Simulation summary

At the rev-vdW-DF2 level, the reaction RhCp(CO)2* + O* → RhCp(CO)* + CO2* on Rh(111) precovered with 10.2 O per nm² (slab area 1.57 × 10⁻¹⁴ cm² per cell) (remark: this method missed its lab check on clean surfaces' barriers) shows an Ea relative to separately adsorbed reactants of 1.15 eV. According to RPBE//rev-vdW-DF2, the reaction H2O* + I* → HI* + OH* on Si-terminated tetragonal MoSi2(112) has an Ea relative to separately adsorbed reactants of 0.52 eV. At the RPBE//rev-vdW-DF2 level, the reaction Sc(MeCp)* + H* → Sc* + MeCpH* on Al/Sc-terminated Al3Sc(111) (MeCpH: 1-methylcyclopentadiene) (remark: only an estimate, as no saddle converged) shows an Ea relative to separately adsorbed reactants of 3.07 eV. According to rev-vdW-DF2, the reaction Al(CH₃)₂Cl₂* + Rh(CO)₂* → Rh(CH₃)(CO)₂* + Al(CH₃)Cl₂* on the Al/Rh-terminated RhAl(110) surface (remark: this method missed its lab check; the saddle is only one stage's, and another may be higher; DFT didn't follow the whole path; the saddle is mainly another motion than the bond's breaking) has an Ea relative to separately adsorbed reactants of 0.78 eV. At the RPBE//rev-vdW-DF2 level, the reaction Al(CH3)2* + RuF5* → Al(CH3)2F* + RuF4* on Ru(0001) (remark: only an estimate, as no saddle converged; a reactant or product has no intact minimum; the top lies below the separated reactants or products) shows an Ea relative to separately adsorbed reactants of -0.07 eV. According to rev-vdW-DF2, RuF₅* + SiI₃* → RuF₄* + SiFI₃* on Ru/Si-terminated RuSi(110) (CsCl-type) (remark: this method missed its lab check; only an estimate, as no saddle converged; further bonds break past the saddle) has an Ea relative to separately adsorbed reactants of 0.51 eV. According to RPBE//rev-vdW-DF2, the reaction of adsorbed cyclo[CCCH₂CH₂CCHCH₂CH] with adsorbed O to adsorbed cyclo[CCCH₂CH₂CCCH₂CH] and OH on Ir(111) has an Ea relative to separately adsorbed reactants of 1.45 eV. According to r2SCAN+rVV10//rev-vdW-DF2, the CHCHCHCHCHO* + O* → CCHCHCHCHO* + OH* step on the (111) surface of Ni (remark: the same calculation in rev-vdW-DF2 missed its lab check) has an Ea relative to separately adsorbed reactants of 1.29 eV.